{"formula": "rhombohedral Ga1 In1 S3", "sg": "R3c", "case": "neutral gallium vacancy (V_Ga), 40-atom simulation cell", "xc": "r2SCAN+rVV10", "remark": "doubtful", "net spin magnetic moment per cell [μ_B]": 2.936}
{"formula": "orthorhombic Ba2 O9 Sr1 Ti3", "sg": "Amm2", "case": "cesium dopant on a barium site (Cs_Ba) (site 1 of 2), substituted fraction x = 1/4", "xc": "DFT-PBEsol", "remark": "doubtful", "net spin magnetic moment per cell [μ_B]": 0.168, "largest local spin magnetic moment μ_spin [μ_B]": 0.019}
{"formula": "tetragonal Bi2 Br1 O4 Y1", "sg": "P4/mmm", "case": "selenium dopant on a bromine site (Se_Br), substituted fraction x = 1/4", "xc": "DFT (r2SCAN)", "remark": "doubtful", "net spin magnetic moment per cell [μ_B]": 1, "largest local spin magnetic moment μ_spin [μ_B]": 0.641}
{"formula": "cubic ordered Ga0.25Al0.75N", "sg": "P-43m", "case": "neutral gallium vacancy (V_Ga), 32-atom simulation cell", "xc": "DFT (LDA)", "net spin magnetic moment per cell [μ_B]": 3, "largest local spin magnetic moment μ_spin [μ_B]": 0.666}
{"formula": "Cu2HgSnS4", "sg": "I-42m", "case": "neutral Sn vacancy, 32-atom cell", "xc": "DFT-PBE", "remark": "doubtful: the moment doesn't fit the electron count, so bands are partly filled on this k-mesh", "net spin magnetic moment per cell [μ_B]": 0.772, "largest local spin magnetic moment μ_spin [μ_B]": 0.046}
{"formula": "TiCoSi", "sg": "P-62m", "case": "Ru substituting for Co, 16.7% Ru", "xc": "revPBE", "remark": "doubtful", "net spin magnetic moment per cell [μ_B]": 0.031}
{"formula": "rutile MnF2", "case": "oxygen dopant on a fluorine site (O_F), substituted fraction x = 1/16", "xc": "DFT-PBEsol", "remark": "doubtful", "net spin magnetic moment per cell [μ_B]": 0.999}
{"formula": "TiO2", "sg": "P6222", "case": "Al substituting for Ti, 1 in 9", "xc": "DFT (r2SCAN)", "net spin magnetic moment per cell [μ_B]": 1, "largest local spin magnetic moment μ_spin [μ_B]": 0.167}
{"formula": "rhombohedral ordered Mg0.5Zn0.5O", "sg": "R-3m", "case": "neutral zinc vacancy (V_Zn), biaxial ε∥ = -1.6% in (0001) ({111} in cubic indices), 28 atoms/cell", "xc": "DFT-PBEsol", "remark": "doubtful: the moment doesn't fit the electron count, so bands are partly filled on this k-mesh", "net spin magnetic moment per cell [μ_B]": 1.276, "largest local spin magnetic moment μ_spin [μ_B]": 0.082}
{"formula": "monoclinic ordered WS0.5Se1.5", "sg": "C2/m", "case": "chlorine dopant on a selenium site (Cl_Se) (site 2 of 3), doped with 16.7% chlorine", "xc": "DFT-PBE", "remark": "doubtful", "net spin magnetic moment per cell [μ_B]": 0.082, "largest local spin magnetic moment μ_spin [μ_B]": 0.048}
{"formula": "hexagonal ordered W0.75Mo0.25S2", "sg": "P-6m2", "case": "bismuth dopant on a sulfur site (Bi_S) (site 1 of 4), substituted fraction x = 1/24", "xc": "rVV10", "remark": "doubtful", "net spin magnetic moment per cell [μ_B]": 0.500, "largest local spin magnetic moment μ_spin [μ_B]": 0.081}
{"formula": "α-LiFeO2-type LiInO2", "case": "titanium dopant on an indium site (Ti_In), doped with 12.5% titanium", "xc": "DFT-PBEsol", "remark": "doubtful", "net spin magnetic moment per cell [μ_B]": 0.344, "largest local spin magnetic moment μ_spin [μ_B]": 0.184}
{"formula": "M'-YTaO4", "sg": "P2/c", "case": "neutral Ta interstitial, 24-atom cell", "xc": "revPBE", "net spin magnetic moment per cell [μ_B]": 1, "largest local spin magnetic moment μ_spin [μ_B]": 0.346}
{"formula": "tetragonal ordered PbHf0.5Ti0.5O3", "sg": "P4mm", "case": "indium dopant on a lead site (In_Pb), substituted fraction x = 1/6", "xc": "DFT (LDA)", "net spin magnetic moment per cell [μ_B]": 1, "largest local spin magnetic moment μ_spin [μ_B]": 0.370}
{"formula": "tetragonal ZnF2", "case": "neutral native fluorine interstitial (F_i), 24-atom simulation cell", "xc": "DFT-PBEsol", "net spin magnetic moment per cell [μ_B]": 1, "largest local spin magnetic moment μ_spin [μ_B]": 0.432}
{"formula": "calcite LuBO3", "sg": "R-3c", "case": "silicon dopant on a boron site (Si_B), substituted fraction x = 1/6", "xc": "DFT-PBE", "net spin magnetic moment per cell [μ_B]": 1, "largest local spin magnetic moment μ_spin [μ_B]": 0.248}
{"formula": "BaSr2O3", "sg": "P-3m1", "case": "neutral Sr vacancy, 24-atom cell", "xc": "DFT-PBEsol", "net spin magnetic moment per cell [μ_B]": 2, "largest local spin magnetic moment μ_spin [μ_B]": 0.235}
{"formula": "As1 In1", "case": "neutral indium vacancy (V_In), 32-atom simulation cell", "xc": "DFT-PBEsol", "remark": "doubtful", "net spin magnetic moment per cell [μ_B]": 0.337, "largest local spin magnetic moment μ_spin [μ_B]": 0.020}
{"formula": "rhombohedral ordered In0.2Ga0.6Al0.2P", "sg": "R3m", "case": "neutral antisite indium on the phosphorus sublattice (In_P) (site 3 of 5), 40-atom simulation cell", "xc": "HSE03", "remark": "doubtful", "net spin magnetic moment per cell [μ_B]": 0.500, "largest local spin magnetic moment μ_spin [μ_B]": 0.049}
{"formula": "rutile NiF2", "sg": "P4_2/mnm", "case": "neutral fluorine vacancy (V_F), 24-atom simulation cell", "xc": "DFT-PBEsol", "net spin magnetic moment per cell [μ_B]": 0.943, "largest local spin magnetic moment μ_spin [μ_B]": 1.560}
{"formula": "γ-Ge3N4", "sg": "Fd-3m", "case": "C substituting for N, 12.5% C", "xc": "revPBE+D3(BJ)", "net spin magnetic moment per cell [μ_B]": 0.965, "largest local spin magnetic moment μ_spin [μ_B]": 0.182}
{"formula": "Al3PAs2", "sg": "C222", "case": "neutral As vacancy (site 2 of 3), 24-atom cell", "xc": "revPBE+D3", "remark": "doubtful", "net spin magnetic moment per cell [μ_B]": 0.259, "largest local spin magnetic moment μ_spin [μ_B]": 0.058}
{"formula": "NiO", "sg": "R-3m", "case": "neutral H interstitial, 28-atom cell", "xc": "PW91", "remark": "doubtful: the moment doesn't fit the electron count, so bands are partly filled on this k-mesh", "net spin magnetic moment per cell [μ_B]": 0.812, "largest local spin magnetic moment μ_spin [μ_B]": 1.323}
{"formula": "alpha-CaF2", "case": "selenium dopant on a fluorine site (Se_F), substituted fraction x = 1/16", "xc": "r2SCAN+D3(BJ)", "net spin magnetic moment per cell [μ_B]": 1, "largest local spin magnetic moment μ_spin [μ_B]": 0.346}